Computed values

When Mn1 O6 Pd2 Pt1 (Cmmm) (under biaxial strain of +1.5% in the (001) plane, other dimensions fixed) is calculated with LDA+U, the D(E) averaged from about 0.2 eV below to about 0.2 eV above EF is 0.413 states/eV per atom, the spin polarization around the Fermi energy is -10.23 % and the largest atomic spin magnetic moment is 4.458 μ_B.

We ran HISS on Li1 Mg2 (C2/c) and found that its D(E) averaged from about 0.2 eV below to about 0.2 eV above EF is 0.360 states/eV per atom.

When Bi1 Ca1 (P63/mmc) ((0001) plane strained biaxially by +1.6%) is calculated with LDA, the D(E) averaged from about 0.2 eV below to about 0.2 eV above EF is 0.334 states/eV per atom, the average electron speed at the Fermi level is 7.588 10⁵ m/s and the ⟨σ∥⟩ (tension positive) is 1.352 GPa.

When V2MoRe (F-43m) is calculated with PBEsol+SOC, the D(E) averaged from about 0.2 eV below to about 0.2 eV above EF is 0.489 states/eV per atom.

When Hg3 Mg1 Ni1 Rh1 (C2/m) (under 8 GPa pressure) is calculated with HSE06, the D(E) averaged from about 0.2 eV below to about 0.2 eV above EF is 0.328 states/eV per atom.

When Pt3Au2Cu (P-3m1) (-1.5% uniaxial strain along [1-100], other dimensions held) is calculated with r²SCAN, the D(E) averaged from about 0.2 eV below to about 0.2 eV above EF is 0.477 states/eV per atom, the E_strained − E_unstrained is 3.802 meV per atom and the uniaxial stress (tension positive) is -5.429 GPa.

When Ag3 La4 Zn1 (P4/mmm) (under 8 GPa pressure) is calculated with r²SCAN+SOC, the D(E) averaged from about 0.2 eV below to about 0.2 eV above EF is 0.942 states/eV per atom.

We ran HISS on As1 Ca2 La4 N1 Sn2 (I4/mmm) and found that its D(E) averaged from about 0.2 eV below to about 0.2 eV above EF is 0.438 states/eV per atom.

When AuCu2Zn (Pmmm) is calculated with HSE12s+SOC (remark: doubtful: the k-mesh, or the interpolation on it, may be too coarse), the D(E) averaged from about 0.2 eV below to about 0.2 eV above EF is 0.218 states/eV per atom and the average electron speed at the Fermi level is 12.24 10⁵ m/s.

When Au1 Ru2 Y3 (P4/mmm) (uniaxial [100] strain of -1.5%) is calculated with HSE06, the D(E) averaged from about 0.2 eV below to about 0.2 eV above EF is 0.360 states/eV per atom.

We ran GGA-PBEsol on Au1 Ga1 Ni2 (Fm-3m) and found that its D(E) averaged from about 0.2 eV below to about 0.2 eV above EF is 0.579 states/eV per atom and its average electron speed at the Fermi level is 5.415 10⁵ m/s.

When Nb1 Pd2 (Immm) ((100) plane strained biaxially by -2%) is calculated with OFR2, the D(E) averaged from about 0.2 eV below to about 0.2 eV above EF is 0.605 states/eV per atom, the average electron speed at the Fermi level is 5.180 10⁵ m/s, the E_strained − E_unstrained is 14.06 meV per atom and the ⟨σ∥⟩ (tension positive) is -6.951 GPa.

We ran optB86b-vdW on Ca1 Ga1 Rh1 Sr1 (R3m) and found that its D(E) averaged from about 0.2 eV below to about 0.2 eV above EF is 0.722 states/eV per atom and its average electron speed at the Fermi level is 4.351 10⁵ m/s.

We ran optB86b-vdW on Cu1 Pd1 Sc1 Sn1 (F-43m) and found that its D(E) averaged from about 0.2 eV below to about 0.2 eV above EF is 0.374 states/eV per atom and its average electron speed at the Fermi level is 5.403 10⁵ m/s.

We ran rSCAN on Rh1 Si1 V6 (Pm-3) and found that its D(E) averaged from about 0.2 eV below to about 0.2 eV above EF is 1.128 states/eV per atom.

When Al3 Ni1 Ti2 (P3m1) is calculated with LDA, the D(E) averaged from about 0.2 eV below to about 0.2 eV above EF is 0.776 states/eV per atom.

When PdCu2Al3 (P4/mmm) is calculated with GGA-PBEsol, the D(E) averaged from about 0.2 eV below to about 0.2 eV above EF is 0.234 states/eV per atom, the orientationally averaged unscreened plasma frequency is 6.368 eV, the intraband plasma frequency ωp (E ∥ ab) is 6.832 eV, the unscreened plasma frequency along c is 5.320 eV, the direction-averaged ρλ is 11.64 10⁻¹⁶ Ω m² and the basal-plane resistivity scaling figure of merit (ρ0λ) is 10.21 10⁻¹⁶ Ω m².

We ran r²SCAN+SOC on Mg2 Sc1 Sn1 (P4/mmm) ((001) plane strained biaxially by +1.2%) and found that its D(E) averaged from about 0.2 eV below to about 0.2 eV above EF is 0.357 states/eV per atom, its average electron speed at the Fermi level is 6.641 10⁵ m/s, its E_strained − E_unstrained is 2.771 meV per atom and its ⟨σ∥⟩ (tension positive) is 1.678 GPa.

We ran MGGAC on As1 In1 N2 Ti4 (P-6m2) (cell parameters taken from Ti4AuInN2) and found that its D(E) averaged from about 0.2 eV below to about 0.2 eV above EF is 0.563 states/eV per atom.

We ran GGA-PBEsol on Cd1 In1 Rh2 (Fm-3m) and found that its D(E) averaged from about 0.2 eV below to about 0.2 eV above EF is 0.357 states/eV per atom and its average electron speed at the Fermi level is 6.017 10⁵ m/s.

When Au2 Hf1 Ti1 (P4mm) (under 5 GPa pressure) is calculated with LDA, the D(E) averaged from about 0.2 eV below to about 0.2 eV above EF is 0.493 states/eV per atom and the average electron speed at the Fermi level is 4.554 10⁵ m/s.

We ran HSE06 on C2 N3 Ti2 W3 (P-6m2) and found that its D(E) averaged from about 0.2 eV below to about 0.2 eV above EF is 0.371 states/eV per atom.

We ran optB88-vdW on LaPtP (I41md) and found that its D(E) averaged from about 0.2 eV below to about 0.2 eV above EF is 0.467 states/eV per atom.

When Mo1 Si6 Ta2 (C222) is calculated with TPSS, the D(E) averaged from about 0.2 eV below to about 0.2 eV above EF is 0.320 states/eV per atom.